DFT results

At the DD-RSH-CAM level, a sulfur-for-oxygen substitution in cubic Dy2O3 (space group Ia-3, cubic) shows a d_min(S–O), q = +6 of 1.50 Å, a magnitude of the S displacement from its lattice site for defect charge +6 of 2.39 Å, a d_min(S–O), q = +2 of 1.67 Å, a magnitude of the S displacement from its lattice site for defect charge +2 of 1.37 Å, a d_min(S–Dy), q = 0 of 2.49 Å and a magnitude of the S displacement from its lattice site for defect charge 0 of 0.41 Å.
According to ωB97M-V/SMD//B3LYP-D4, Si–O scission by 2 HF(aq) in the Si(OH)2F-OSiH3 cluster representing SiO2 (explicit solvation by 3 extra waters, 1 molar etchant in preassociated form, associative channel) (remark: this method missed its lab check) has a ΔE_elec of the product complex vs. separated reactants of -72.8 kJ mol⁻¹.
According to transition-state theory on HSE06-D3(BJ)//r2SCAN+rVV10, bis(ethylcyclopentadienyl)ruthenium adsorbed on a full inhibitor layer of acetic acid (bound by AcOH + OH* → C2H3O2* + H2O; 3.4 per nm²), less one molecule per cell, on amorphous SiO2 with 4.1 OH per nm² (1.45 nm² cell, gas at 10 Pa) (remark: not checked against measurements; one patch of a glass that a learned potential made; the slab has a lower form; with estimated vibrations) has a common logarithm of the fraction of sites occupied by the intact molecule at equilibrium at 250 °C, disregarding reactions of -7.1.
According to RPBE//rev-vdW-DF2, the reaction Cu(acac)2* + O* → Cu(acac)* + CH3C(O)2CHC(CH3)O* on Cu(111) (acac: acetylacetonate) (remark: this method puts whole depositions too far uphill) has an energy of reaction with all species adsorbed separately of 0.08 eV.
According to HSE06-D3(BJ)//r2SCAN+rVV10, tetrakis(dimethylamido)hafnium adsorbed on amorphous WO3 slab with a surface OH density of 4.1 per nm², modeling the native oxide on tungsten (lateral cell area: 1.46 nm²) (remark: not checked against measurements; one patch of a glass that a learned potential made) has an adsorption energy for molecular (undissociated) adsorption, negative if favourable of -1.67 eV.
According to r2SCAN+rVV10, vacancy-compensated Ti-doped zinc-blende Al0.75Sc0.25N (Ti on 12.5% and vacancies on 4.17% of cation sites) (unstressed, disorder represented by a single Al28Sc12Ti6N48 quasirandom cell) (remark: the same calculation in HSE06 missed its lab check) has a calculated E_gap (counting any defect levels) of 2.02 eV.
According to B3LYP-D4/C-PCM, the second intermediate in the aqueous cleavage of the Si-N bond of Si(OSiH3)(NH2)2-NHSiH3 (a cluster model of silicon oxynitride) by HF (3 further explicit waters, etchant at 1 mol/L, associative path; at this point: adduct) has a Si–N_LG distance (LG: leaving group) of 1.809 Å, a d(Si–F) of the new bond of 1.741 Å and a ∠(new ligand–central atom–leaving group) of 179 degrees.
According to binary-encounter-Bethe (BEB) theory on Hartree-Fock orbitals with an ωB97M-V threshold, gaseous SiMe(NH2)2 (name: diamido(methyl)silicon) (remark: not checked against measurements) has a k_ion (Maxwellian electrons, kBT = 2 eV) of 8e-16 m³/s, a k_ion (Maxwellian electrons, kBT = 3 eV) of 4e-15 m³/s, a k_ion (Maxwellian electrons, kBT = 5 eV) of 1.9e-14 m³/s and a k_ion (Maxwellian electrons, kBT = 10 eV) of 8.6e-14 m³/s.